* BeHg$_4$S$_4$Te in R3m: DFT-PBEsol (remark: without LO-TO splitting) maximum zone-center phonon frequency (no LO-TO splitting) 600 1/cm
* AlAs$_2$Ga$_2$N in Imm2, +2.25% uniaxial strain along [100]: DFT-PBEsol (remark: without LO-TO splitting) maximum zone-center phonon frequency (no LO-TO splitting) 438 1/cm
* Ta-Ni-Co compound Ta$_4$NiCo in I422, +1.5% uniaxial strain along [001]: EAM (force field) (remark: without LO-TO splitting) maximum zone-center phonon frequency (no LO-TO splitting) 291 1/cm
* Mo2Ru3Ni in P-6m2, +4.5% shear strain between [11-20] and [1-100]: DFT-PBEsol (remark: without LO-TO splitting) maximum zone-center phonon frequency (no LO-TO splitting) 251 1/cm
* Ru-Ni-Al compound RuNi$_4$Al$_5$ in P4/mmm: DFT-PBEsol (remark: without LO-TO splitting) maximum zone-center phonon frequency (no LO-TO splitting) 383 1/cm
* Be$_4$Cd$_2$S$_5$Se in R3m: DFT-PBEsol (remark: without LO-TO splitting) maximum zone-center phonon frequency (no LO-TO splitting) 640 1/cm
* cesium magnesium antimonide CsMgSb in P4/nmm: DFT-r2SCAN (remark: without LO-TO splitting) maximum zone-center phonon frequency (no LO-TO splitting) 256 1/cm
* Mg-Rh-Zn-Ga compound MgRhZnGa in F$\bar{4}$3m: HSE12s (remark: without LO-TO splitting) maximum zone-center phonon frequency (no LO-TO splitting) 292 1/cm
* B2 CoGa in Pm-3m, at 3 GPa: SG4 (remark: without LO-TO splitting) maximum zone-center phonon frequency (no LO-TO splitting) 255 1/cm
* Y-Zn-Ga compound YZnGa$_3$ in I4mm: PET-OMAD-S (machine-learned potential) (remark: without LO-TO splitting) maximum zone-center phonon frequency (no LO-TO splitting) 267 1/cm
* CN$_3$Nb$_3$V in P3m1: SevenNet-l3i5 (machine-learned potential) (remark: without LO-TO splitting) maximum zone-center phonon frequency (no LO-TO splitting) 779 1/cm
* strontium gallium oxide Sr$_2$GaO$_4$ in I4/mmm, on the lattice of Sr2AlO4: DFT-r2SCAN (remark: without LO-TO splitting) maximum zone-center phonon frequency (no LO-TO splitting) 716 1/cm
* Pt-Ag compound Pt$_7$Ag in Fm$\bar{3}$m: PET-OMat-S (machine-learned potential) (remark: without LO-TO splitting) maximum zone-center phonon frequency (no LO-TO splitting) 205 1/cm
* BeHMgP in P3m1: MACE-MPA-0 (machine-learned potential) (remark: without LO-TO splitting) maximum zone-center phonon frequency (no LO-TO splitting) 1411 1/cm
* AsB$_4$P$_2$Sb in R3m: GFN1-xTB (tight binding) (remark: without LO-TO splitting) maximum zone-center phonon frequency (no LO-TO splitting) 773 1/cm
* Ga4P3Sb in P-43m: DFT-r2SCAN (remark: without LO-TO splitting) maximum zone-center phonon frequency (no LO-TO splitting) 342 1/cm
* Sn4SiGe3 in R3m: DFT-r2SCAN (remark: without LO-TO splitting) maximum zone-center phonon frequency (no LO-TO splitting) 327 1/cm
* potassium lithium tin telluride K$_2$Li$_2$SnTe$_4$ in C222: DFT-r2SCAN (remark: without LO-TO splitting) maximum zone-center phonon frequency (no LO-TO splitting) 325 1/cm
* As$_2$MgO$_6$ in P$\bar{3}$1m: DFT-PBEsol (remark: without LO-TO splitting) maximum zone-center phonon frequency (no LO-TO splitting) 724 1/cm
* S$_5$SeZr$_3$ in R3: rVV10 (remark: without LO-TO splitting) maximum zone-center phonon frequency (no LO-TO splitting) 305 1/cm
* sodium silver sulfide NaAgS in P4/nmm: MACE-MPA-0 (machine-learned potential) (remark: without LO-TO splitting) maximum zone-center phonon frequency (no LO-TO splitting) 242 1/cm
* cesium potassium sodium antimonide CsKNaSb in P$\bar{3}$m1: DFT-r2SCAN (remark: without LO-TO splitting) maximum zone-center phonon frequency (no LO-TO splitting) 144 1/cm
* vanadium antimonide V$_3$Sb in Pm$\bar{3}$n, on the lattice of V3Ge: GAM (remark: without LO-TO splitting) maximum zone-center phonon frequency (no LO-TO splitting) 364 1/cm
* BaBrClH in Pm, at 4 GPa: DFT-HSE06 (remark: without LO-TO splitting) maximum zone-center phonon frequency (no LO-TO splitting) 4391 1/cm